DFT results

the entrance complex for the Al(CH₂)(CH₃)Cl + HF abstraction channel of the gas-phase F + Al(CH₃)₂Cl reaction (in the doublet electronic state) was studied in ωB97X-D3(BJ), where its C-H distance (bond that the reaction breaks) equals 1.09 Å, its C-H Mayer bond order (bond that the reaction breaks) equals 0.94, its F-H distance (bond that the reaction forms) equals 2.92 Å and its F-H Mayer bond order (bond that the reaction forms) equals 0.00.

Within ωB97X-D3(BJ), the gas-phase abstraction Ru(cod)(CO)3 + O → Ru(cyclo[CH2CH2CHCHCH2CHCHCH])(CO)3 + OH (cod: 1,5-cyclooctadiene) is found to have a C-H distance (reacting bond in the first reactant) of 1.10 Å, a C-H Mayer bond order (reacting bond in the first reactant) of 0.94, a Hirshfeld charge on the Ru in the first reactant of 0.27 e and a Hirshfeld charge on the C at the reaction site in the first reactant of -0.07 e.

the gas-phase abstraction Mo(PhEt)2 + CH3 → Mo(cyclo[C(CH2CH2)CHCHCHCHCH])(PhEt) + CH4 (PhEt: ethylbenzene) was studied in ωB97X-D3(BJ), where its C-H distance (reacting bond in the first reactant) equals 1.10 Å, its C-H Mayer bond order (reacting bond in the first reactant) equals 0.97, its Hirshfeld charge on the Mo in the first reactant equals 0.24 e and its Hirshfeld charge on the C at the reaction site in the first reactant equals -0.12 e.

the reactant complex of the gas-phase abstraction Rh(MeCp)(chd) + Cl → Rh(cyclo[C(CH2)CHCHCHCH])(chd) + HCl (doublet; chd: 1,3-cyclohexadiene) was studied in ωB97X-D3(BJ), where its C-H distance (bond that the reaction breaks) equals 1.10 Å, its C-H Mayer bond order (bond that the reaction breaks) equals 0.95, its Cl-H distance (bond that the reaction forms) equals 3.48 Å and its Cl-H Mayer bond order (bond that the reaction forms) equals 0.00.

The C-H interstitial pair in Rh (Fm3̄m) (supercell, N_sites = 108) was studied in r²SCAN, where its C-H distance (in the most stable configuration found) equals 4.67 Å.

Within ωB97X-D3(BJ), the gas-phase reaction Cu(dmap)2 + H → Cu(CH₃N(CH₃)CH₂C(CH₃)O)(dmap) + H₂ (dmap: 1-dimethylamino-2-propoxide) is found to have a C-H distance (reacting bond in the first reactant) of 1.12 Å, a C-H Mayer bond order (reacting bond in the first reactant) of 0.91, a Hirshfeld charge on the Cu in the first reactant of 0.57 e and a Hirshfeld charge on the C at the reaction site in the first reactant of -0.01 e.